{"formula": "KBeAs", "sg": "Pnma", "xc": "DFT (r2SCAN)", "MCIA on the silicon (111) substrate for mismatch up to 2% [Å²]": 205, "strain ε at the optimal simple lattice match with Si(111) [%]": 4.1}
{"formula": "Hf5Pb3", "sg": "No. 193", "xc": "DFT (r2SCAN)", "density ρ [g/cm^3]": 13.84, "E_coh [eV/atom]": 5.15, "DOS at the Fermi level [per eV per atom]": 0.544}
{"formula": "P-3m1 Ge2Sb2Te5(0001) on Pnma GeS(100)", "xc": "r2SCAN+rVV10 with HSE06 band edges", "band offset VBM(Ge2Sb2Te5) − VBM(GeS) [eV]": 0.355, "band offset CBM(Ge2Sb2Te5) − CBM(GeS) [eV]": -1.00}
{"formula": "P-6m2 NbN(10-11) on P42/mnm TiO2(110), fit 4", "xc": "r2SCAN+rVV10 with HSE06 band edges", "remark": "this method failed a lab check: a barrier's change between two metals on one substrate", "E_c − E_F at the interface [eV]": 0.399, "E_F − E_v at the interface [eV]": 2.98}
{"formula": "ZnGeP2(100)/Ta3N5(110) heterostructure", "xc": "r2SCAN+rVV10 with HSE06 band edges", "band offset VBM(ZnGeP2) − VBM(Ta3N5) [eV]": 1.57, "band offset CBM(ZnGeP2) − CBM(Ta3N5) [eV]": 1.20}
{"formula": "YB2C2", "sg": "No. 127", "xc": "DFT (r2SCAN)", "average volume per atom [Å^3/atom]": 10.2}
{"formula": "PbF2(110)/ScTaO4(110)", "xc": "r2SCAN+rVV10", "work of separation per unit area [J m-2]": 1.03, "shortest distance across the interface [Å]": 2.07, "interface dipole Δ [eV]": -1.07}
{"formula": "SrO(100)/PbTi3O7(100)", "xc": "r2SCAN+rVV10", "work of separation per unit area [J m-2]": 1.36, "shortest distance across the interface [Å]": 1.82, "interface dipole Δ [eV]": -0.973}
{"formula": "interface of GaSb with Al0.4375In0.5625As, coherently strained to (110)-oriented In0.5625Ga0.4375As", "xc": "HSE06 + spin-orbit coupling", "band offset CBM(In0.5625Al0.4375As) − CBM(GaSb) [eV]": -0.248, "band offset VBM(GaSb) − VBM(In0.5625Al0.4375As) [eV]": 1.13, "computed band gap E_g of GaSb [eV]": 0.412, "computed band gap E_g of Al0.4375In0.5625As [eV]": 1.29}
{"formula": "In2AsP(001) contacted by W", "xc": "r2SCAN with HSE06 band edges", "remark": "this method failed a lab check: a barrier's change between two contacts on one III–V crystal; this method failed a lab check: a barrier's change between two nitrides or other such compounds on Si or Ge", "E_c − E_F at the interface [eV]": -0.0469, "E_F − E_v at the interface [eV]": 0.798}
{"formula": "Au(111)/SrMg2Bi2(0001)", "xc": "r2SCAN+rVV10", "remark": "this method failed a lab check: work of separation", "work of separation per unit area [J m-2]": 1.39}
{"formula": "film of Ta(110) on MgF2(101)", "xc": "r2SCAN+rVV10", "equilibrium interfacial distance d_0 [Å]": 2.25}